La3BS6 in Cmc21 / r2SCAN, for one domain at 0 K / magnitude of the longitudinal piezoelectric coefficient d_33 along c: 0.7 pC/N
Be2TiO4 in P21212 / r2SCAN, for one domain at 0 K / magnitude of the longitudinal piezoelectric coefficient d_33 along c: 0.0 pC/N
K2TeS2 in Imm2 / r2SCAN+rVV10, for one domain at 0 K / magnitude of the longitudinal piezoelectric coefficient d_33 along c: 89.4 pC/N
NaMgCl3 in R3c / r2SCAN+rVV10, for one domain at 0 K / magnitude of the longitudinal piezoelectric coefficient d_33 along c: 7.1 pC/N
Ga2TeS2 in I41md / r2SCAN+rVV10, for one domain at 0 K / magnitude of the longitudinal piezoelectric coefficient d_33 along c: 2.6 pC/N
NaNO2 in Imm2 / r2SCAN, for one domain at 0 K / magnitude of the longitudinal piezoelectric coefficient d_33 along c: 0.8 pC/N
BaSrTi2O6 in R3m / r2SCAN, for one domain at 0 K / magnitude of the longitudinal piezoelectric coefficient d_33 along c: 17.5 pC/N
CdHSI in Pmn21 / r2SCAN, for one domain at 0 K / magnitude of the longitudinal piezoelectric coefficient d_33 along c: 27.8 pC/N
TaO(PO4) in P4/n / a symmetry test for piezoelectricity / magnitude of the longitudinal piezoelectric coefficient d_33 along c: 0.0 pC/N / maximum electromechanical coupling coefficient k_t²: 0.0 % / largest d_33 over all crystal orientations: 0.0 pC/N / piezoelectric coefficient e_33 along the direction of its maximum: 0.00 C m⁻² / highest e31,f of a substrate-clamped film: 0.00 C m⁻² / highest longitudinal piezoelectric g constant: 0 mV m/N
Sr3Ga3Si2AsO14 in P321 / PBEsol, for one domain at 0 K / magnitude of the longitudinal piezoelectric coefficient d_33 along c: 0.0 pC/N
Li2CaTiO4 in I-42m / r2SCAN, for one domain at 0 K / magnitude of the longitudinal piezoelectric coefficient d_33 along c: 0.0 pC/N
NaSCN in Pnma / a symmetry test for piezoelectricity / magnitude of the longitudinal piezoelectric coefficient d_33 along c: 0.0 pC/N / maximum electromechanical coupling coefficient k_t²: 0.0 % / largest d_33 over all crystal orientations: 0.0 pC/N / piezoelectric coefficient e_33 along the direction of its maximum: 0.00 C m⁻² / highest e31,f of a substrate-clamped film: 0.00 C m⁻² / highest longitudinal piezoelectric g constant: 0 mV m/N